Formula; Symmetry; System; Method; Remark; Result
an SnS-type monolayer of SnSe; -; at -2% biaxial strain, relaxed from a polar start; r2SCAN+rVV10; not checked against measurements; "2D membrane stress in the armchair (AC) direction (+ tensile, − compressive) -0.80 N/m; zigzag-direction 2D stress (positive in tension) -1.24 N/m"
fragmentation of the cyclic adsorbate C(CH2CH3)(SiCl2)CHCHCHCH into ethyl-Cp and SiCl2 adspecies on the nickel/silicon-terminated (111) facet of NiSi; -; -; RPBE//rev-vdW-DF2; "a lower path, on which other bonds change too, may exist; a much lower path may exist"; reaction barrier measured from the adsorbed reactant 1.62 eV
amorphous Si3N4 with 4.3 NH2 and 4.3 NH per nm²; -; reaction NH2* + Si(nBu)(OH)3 → C4H11O3Si* + NH3 (Si(nBu)(OH)3 = butyltrihydroxysilane), 1.16 nm² cell, gas at 10 Pa; transition-state theory on r2SCAN+rVV10; "this method missed its lab check on sticking probabilities; its edge-sharing tetrahedra may be unusually reactive; one patch of a glass that a learned potential made; the slab has a lower form; with estimated vibrations"; "Ea(from adsorbed state, 250 °C) in the Arrhenius rate law 1.11 eV; log10 A (s⁻¹), reaction from the adsorbed state, 250 °C 12.3; log10[k(250 °C)/s⁻¹] for the adsorbed precursor state reacting 1.6; log10 of the back-reaction rate constant in s⁻¹ at 250 °C -0.9; log10 of the probability of reaction per gas-surface collision at 250 °C -5.6"
clean Si(001)-(2×1) surface; -; reaction Si3H8(g) → SiH(SiH3)2* + H* (dissociative adsorption) at the two atoms of one dimer (bare Si and bare Si), 2.36 nm² simulation cell; rev-vdW-DF2//r2SCAN+rVV10; not checked against measurements; "binding energy before reaction (negative if bound) -0.78 eV; E(product) − E(separated reactants) -2.50 eV"
C2H4 adsorbed on bare Mo(110); -; coverage 0.89 per nm², intact; r2SCAN+rVV10; at best metastable, as a reacted form is lower in r2SCAN+rVV10; "q_ads (Bader, net) -0.83 e; change in surface work function due to the adsorbate -0.39 eV"
gaseous RhCp(CO)(PH3); -; name: carbonyl(cyclopentadienyl)(phosphine)rhodium; ωB97M-V//ωB97X-D3(BJ); -; cation relaxation energy (E_relaxed − E_neutral geometry) -0.35 eV
Ge (germanium); -; interstitial B (B(i)); r2SCAN with HSE06 band edges; "an unsure finite-size correction; a lower state may be missing; the guest may have taken a host atom's site; spin-orbit coupling matters here, and is left out; a charge may not be stable; this method missed its lab check"; "(+/0) defect level above the top of the valence band 0.45 eV; (+/0) defect level below the bottom of the conduction band 0.31 eV"
N vacancy with added O near the interface of Al2O3 on GaN(0001); -; 1.5 Å inside GaN from interface 1, Al2O3/GaN on the (0001) Ga face; HSE06 hybrid DFT; "one site in one model; one charge is only metastable; this method missed its lab check"; "ε(+1/0) − E_VBM, GaN 3.70 eV; ε(+1/-1) − E_VBM, GaN 3.27 eV"
an isolated pair of neutral Na and Sn atoms; -; lowest electronic state found, spin-unrestricted; scalar-relativistic r2SCAN; the basis may hold a barely bound electron too tightly; expectation value of S² at a separation of 0.2 Å 0.75
van der Waals heterostructure of monolayer InSe on polar monolayer Ga2Te3 (α-In2Se3 structure); -; commensurate 1×1 on 1×1 cell with the polar layer strained, its dipole moment away from InSe, contact on its octahedrally coordinated side; r2SCAN+rVV10; not checked against measurements; "interlayer binding energy per unit area 16.06 meV/Å^2; vertical separation between the closest atomic planes of neighboring layers 3.280 Å; step in the planar-averaged electrostatic potential, upper vacuum minus lower -0.926 V; areal density of electrons transferred from the polar layer to InSe 0.81 ×10¹² cm⁻²"
TiBr4 over Ir(111) partly covered by a (2×2) O adlayer of one-quarter monolayer in fcc threefold hollows; -; coverage 0.98 × 10¹⁴ cm⁻², molecular state; rev-vdW-DF2; "at best metastable, as a reacted form is lower in r2SCAN+rVV10; a bond of the surface opens"; shortest Ti-O bond length between adsorbate and surface 1.72 Å
Sc,F-codoped monoclinic Hf0.5Zr0.5O2 (P21/c) with Sc on 6.25% of cation sites and F on 3.12% of anion sites; -; fully relaxed, single Hf15Zr15Sc2O62F2 SQS; DFT-LDA; not checked against measurements; direction-averaged optical permittivity 5.05
second transition state in the aqueous cleavage of the Si-O bond of Si(CH3)(OH)2-OSiH3 (a cluster model of a low-k organosilicate) by HF; -; "3 further explicit waters, etchant at 1 mol/L, associative path; at this point: H transfer"; ωB97M-V/SMD//B3LYP-D4; -; "Wiberg bond order (WBO) of the silicon–oxygen bond to the leaving group 0.39; IAO atomic charge at the Si centre 1.82 e; charge of the departing O atom in the intrinsic atomic orbital basis -0.90 e"
pristine AlN (10-10) facet; -; "surface Al atom (bonded to 3 N, and to O of the adsorbate; level with the adsorbate-free surface's top heavy atom) beside intact adsorbed HCOOH, coverage = 1.08/nm2"; r2SCAN ΔSCF on r2SCAN+rVV10 geometries; "its lab check passed, but had no case like this; its calibration, in a metal, may not carry over; at best metastable, as a reacted form is lower"; Al 2p3/2 core-electron binding energy (CEBE) from the adsorbate-free substrate's vacuum level on a scale anchored to one measured line 78.08 eV
gas-phase oxidative addition Ru(CH3)Cp(CO) + NH3 → RuH(CH3)(NH2)Cp(CO); -; -; ωB97X-D3(BJ); a species has a lower, rearranged form; "r(N···H) in the product (cleaved bond) 3.34 Å; product Mayer bond order for the broken nitrogen–hydrogen bond 0.00; product Ru-N bond length (bond formed by the reaction) 2.07 Å; BO_Mayer(Ru–N) of the new bond in the product 0.88; product Ru-H bond length (bond formed by the reaction) 1.56 Å; BO_Mayer(Ru–H) of the new bond in the product 0.77"
atomic Cl adsorbed on Rh(111) precovered with 11.9 Zn per nm²; -; 1.01 nm² cell; r2SCAN+rVV10//rev-vdW-DF2; "the same calculation in rev-vdW-DF2 missed its lab check on clean surfaces; the surface itself rearranges; the layer rearranges into a higher form than its reference, and a lower one may exist; the slab's lower magnetic state isn't used"; "adsorbate binding energy (negative = attractive) -3.67 eV; E_ads − E_ads(clean surface), positive if weaker 0.14 eV"
a-In-Zn-O (cation ratio In:Zn = 1:1); -; O atom (neighbours Zn at 1.90 Å (which has 4 O), Zn at 2.04 Å (4 O), In at 2.11 Å (6 O), In at 2.21 Å (6 O)), no defects, quench #1; r2SCAN ΔSCF; "not checked against measurements; a learned potential made the glass"; O 1s chemical shift in binding energy, referenced to the average of all O sites in the defect-free film -0.01 eV
SiO2 on Si0.75Ge0.25(001) coherently strained to Si; -; Si dangling bond (backed by two Si and one Ge, a centre of the Pb family) near the interface, 0.9 Å into the Si0.75Ge0.25 from interface 1, total charge 0, reaction: Si• + H2 → Si-H + H; r2SCAN meta-GGA; "one path at one site in one model; the released atom ends up bonded, not free; only H's modes are counted; the same calculation in HSE06 missed its lab check"; "zero-point energy contribution to the forward reaction barrier for hydrogen (¹H) -0.146 eV; zero-point vibrational energy (ZPVE) correction to the forward barrier height, deuterium case -0.103 eV; zero-point energy correction to the reverse barrier for hydrogen -0.214 eV; zero-point shift of the backward barrier, ²H -0.152 eV; ZPE correction to ΔE_rxn with ordinary hydrogen (protium) 0.068 eV; reaction-energy shift from zero-point motion for ²H 0.048 eV"
the gas-phase dissociative ionization e⁻ + SnCl2(CO) → SnCl2 + CO⁺ + 2 e⁻; -; -; r2SCAN-D4//ωB97X-D3(BJ); not checked against measurements; minimum energy thermochemically required for the reaction at 0 K 14.03 eV
reaction [Cd(H2PO4)(H2O)5]⁺(aq) ⇌ [Cd(HPO4)(H2O)5](aq) + H⁺(aq); -; ligand, in any protonation state: phosphate; ωB97M-V/SMD//B3LYP-D4 with 12 explicit outer waters; "this method missed its lab check; the method's mean absolute error on like measurements is 1.6 log units"; "acid dissociation constant (pKa) at 25 °C 4.1; standard reaction free energy ΔG° at 25 °C 23.3 kJ/mol"
homogeneous gas reaction PtCl2(CO)2 + SiCl3 → PtCl(CO)2 + SiCl4 (abstraction route); -; -; ωB97X-D3(BJ); -; "q_Hirshfeld(Pt) in product 1 0.23 e; distance between the newly bonded Si and Cl atoms in the second product 2.02 Å; MBO of the newly formed Si–Cl bond in product 2 1.25; Hirshfeld charge on Si in the second product 0.34 e"
o-hafnium oxide; Pca2_1, No. 29; Si-on-Hf substitution (Si(Hf)), charge +1, spin 1/2, about C1 symmetry, nucleus: Hf with 7 O at 2.00 to 2.72 Å, 2.72 Å from the atom with the most spin; PBEsol on HSE06 geometries; "the electron may be partly the host's own; the isotropic part lacks core polarization"; "A_iso(¹⁷⁷Hf) -4.60 MHz; ¹⁷⁷Hf anisotropic hyperfine parameter b (A∥ = a + 2b) 0.20 MHz"
Hf(OEt)4 adsorbed on TiN(111), with a full layer of O in the places of the next N, and H on one O in three; -; coverage 0.62 × 10¹⁴ cm⁻², molecular state; rev-vdW-DF2; "not checked against measurements; an idealized termination; counts from the monomer, though the vapour can be largely dimers; at best metastable, as a reacted form is lower in r2SCAN+rVV10"; electronic adsorption energy ΔE_ads, exothermic negative -2.34 eV
amorphous 1:1:2 indium-gallium-zinc oxide; -; O atom (bonded to 1 Ga and 2 Zn at 1.80 to 1.96 Å), no defects, quench #2; r2SCAN with semicore states; "such values missed their lab check; a learned potential made the glass; the sign means little, as η is near 1"; ¹⁷O quadrupole coupling C_Q (eQV_zz/h) 4.42 MHz
solid Co(C6H10)(C5H5) (C6H10 has SMILES C=C(C)C(=C)C); -; crystalline molecular solid, P21/c symmetry, primitive-cell Z = 4; PBE0-D4//rev-vdW-DF2; the same calculation in rev-vdW-DF2 missed its lab check on differences between like compounds; "static sublimation energy without vibrational contributions 78.8 kJ/mol; enthalpy of sublimation at 298 K 72.7 kJ/mol; D4 term of the sublimation energy excluding zero-point and thermal effects 82.6 kJ/mol"
pristine MgO (100) facet; -; Si atom (bonded to 4 F, and to O of the surface) of intact adsorbed SiF4, coverage = 0.71/nm2; HSE06 ΔSCF on r2SCAN+rVV10 geometries; not checked against measurements; Si 2p3/2 XPS peak shift in binding energy, referenced to Si with 4 bonded F neighbours in SiF4 vapour -3.09 eV
gas-phase ligand exchange between MoF6 and AlI3 to form MoF5I and AlFI2; -; -; ωB97M-V//ωB97X-D3(BJ) (ωB97X-V for some structures); not checked against measurements; singlet TS enthalpy at 298 K with respect to the isolated reactants (step 1 of 2) -13.6 kJ/mol
CH2CHCCH adsorbed on Si-terminated IrSi(011) (axes b < a < c); -; -; optB88-vdW//rev-vdW-DF2; the same calculation in rev-vdW-DF2 missed its lab check on binding energies; "Gibbs free energy change on adsorption (harmonic) at 200 °C and 10 Pa -1.02 eV; Gibbs free energy change on adsorption (harmonic) at 300 °C and 10 Pa -0.71 eV; Gibbs free energy change on adsorption (harmonic) at 400 °C and 10 Pa -0.40 eV"
anatase titanium dioxide; -; N–N complex (N(O)–N(O)), lowest-energy structure taken separately for each charge; DD-r2SCAN; "the pair may not be bound; its two charges lie on unlike sites or axes; not checked against measurements"; "(2+/2-) defect level above the top of the valence band 3.06 eV; linear pressure coefficient of ε(+2/-2) − E_VBM -13 meV/GPa; shift per unit pressure of the (+2/-2) trap depth measured from the conduction band edge, EC − ET 11 meV/GPa"
SiH3SiH adsorbed on Sc/Si-terminated ScSi(010) (axes c < a < b); -; -; RPBE//rev-vdW-DF2; the same calculation in rev-vdW-DF2 missed its lab check; formation energy ΔEf with respect to gaseous SiH4 and H2 -0.67 eV
Si1 Ti3; P4_2/n, No. 86; -; r2SCAN+rVV10//rev-vdW-DF2; -; formation energy -0.55 eV atom⁻¹
AlAs (aluminum arsenide); -; aluminum vacancies, q = -3, no scattering by free electrons or holes; PBEsol (partly with r2SCAN force constants) + T-matrix and Boltzmann transport; "the same calculation in r2SCAN missed its lab check on dopants that give free carriers; the defect's scattering is probably a little low; the change in the bonds probably reaches beyond the atoms calculated; a lower structure may have been missed; this charge state may not be the stable one"; "n_defect for a 10% reduction in κL at 300 K 2.5e+18 cm^-3; n_defect for a 50% reduction in κL at 300 K 3.8e+19 cm^-3"